Calculations on Sn3Sb4 (P-43m) with r2SCAN+rVV10 yield an electrons per atom (filled shells, Sb 5p) of 3.3 and a band centre from the valence band top (filled shells, Sb 5p) of -2.53 eV. Calculations on Zr3Co2In2 (Cmmm) with DFT (r2SCAN) yield an electrons per atom (filled shells, Zr 4d) of 3.1, a band centre from the Fermi level (filled shells, Zr 4d) of -2.21 eV, an electrons per atom (filled shells, Co 3d) of 7.8, a band centre from the Fermi level (filled shells, Co 3d) of -2.48 eV, an electrons per atom (filled shells, In 5s) of 1.1 and a band centre from the Fermi level (filled shells, In 5s) of -6.22 eV. With DFT (r2SCAN), we obtain for Sr3Pt2Sn3 (C2/m) an electrons per atom (filled shells, Pt 5d) of 9.2, a band centre from the Fermi level (filled shells, Pt 5d) of -3.37 eV, an electrons per atom (filled shells, Sn 5s) of 1.7, a band centre from the Fermi level (filled shells, Sn 5s) of -7.24 eV, an electrons per atom (filled shells, Sn 5p) of 3.3 and a band centre from the Fermi level (filled shells, Sn 5p) of -2.19 eV. With r2SCAN+rVV10, we obtain for Pt2TeSe3 (C2/m) an electrons per atom (filled shells, Se 4p) of 4.3 and a band centre from the valence band top (filled shells, Se 4p) of -3.55 eV. Calculations on LaCrO4 (P21/c) with r2SCAN+U yield an electrons per atom (filled shells, La 5d) of 1.0, a band centre from the valence band top (filled shells, La 5d) of -4.58 eV, an electrons per atom (filled shells, La 4f) of 0.2, a band centre from the valence band top (filled shells, La 4f) of -3.58 eV, an electrons per atom (filled shells, Cr 3d) of 3.9 and a band centre from the valence band top (filled shells, Cr 3d) of -4.89 eV. With r2SCAN+U+rVV10, we obtain for Fe7Sb10O18Cl8 (P-1) an electrons per atom (filled shells, Fe 3d) of 6.2, a band centre from the valence band top (filled shells, Fe 3d) of -3.42 eV, an electrons per atom (filled shells, Sb 5s) of 1.6, a band centre from the valence band top (filled shells, Sb 5s) of -6.99 eV, an electrons per atom (filled shells, Sb 5p) of 1.5 and a band centre from the valence band top (filled shells, Sb 5p) of -4.43 eV. With DFT (r2SCAN), we obtain for Sc4Mg3In (I4/mmm) an electrons per atom (filled shells, Sc 3d) of 2.0, a band centre from the Fermi level (filled shells, Sc 3d) of -1.03 eV, an electrons per atom (filled shells, In 5s) of 1.4, a band centre from the Fermi level (filled shells, In 5s) of -5.80 eV, an electrons per atom (filled shells, In 5p) of 3.2 and a band centre from the Fermi level (filled shells, In 5p) of -2.03 eV. With DFT (r2SCAN), we obtain for Mg6Pd5As (Immm) an electrons per atom (filled shells, Pd 4d) of 9.7, a band centre from the Fermi level (filled shells, Pd 4d) of -3.12 eV, an electrons per atom (filled shells, As 4s) of 1.9, a band centre from the Fermi level (filled shells, As 4s) of -11.21 eV, an electrons per atom (filled shells, As 4p) of 4.5 and a band centre from the Fermi level (filled shells, As 4p) of -3.66 eV. With r2SCAN+U+rVV10, we obtain for Fe(H2PO4)2·2H2O (P21/c) an electrons per atom (filled shells, O 2p) of 5.0 and a band centre from the valence band top (filled shells, O 2p) of -5.27 eV. With r2SCAN+rVV10, we obtain for BaSr2SnCl8 (Pmmm) an electrons per atom (filled shells, Ba 5p) of 6.0, a band centre from the valence band top (filled shells, Ba 5p) of -11.04 eV, an electrons per atom (filled shells, Sn 5s) of 2.0, a band centre from the valence band top (filled shells, Sn 5s) of -4.24 eV, an electrons per atom (filled shells, Sn 5p) of 1.2 and an electrons per atom (filled shells, Cl 3p) of 5.7. With DFT (r2SCAN), we obtain for YIr2Al4 (Pnma) an electrons per atom (filled shells, Y 4d) of 2.2, a band centre from the Fermi level (filled shells, Y 4d) of -2.62 eV, an electrons per atom (filled shells, Ir 5d) of 8.2, a band centre from the Fermi level (filled shells, Ir 5d) of -2.95 eV, an electrons per atom (filled shells, Al 3p) of 2.0 and a band centre from the Fermi level (filled shells, Al 3p) of -3.51 eV. Calculations on Sc2MgAu4Sn (R-3m) with DFT (r2SCAN) yield an electrons per atom (filled shells, Sc 3d) of 2.0, a band centre from the Fermi level (filled shells, Sc 3d) of -2.56 eV, an electrons per atom (filled shells, Au 5d) of 9.7, a band centre from the Fermi level (filled shells, Au 5d) of -5.13 eV, an electrons per atom (filled shells, Sn 5s) of 1.6 and a band centre from the Fermi level (filled shells, Sn 5s) of -7.77 eV.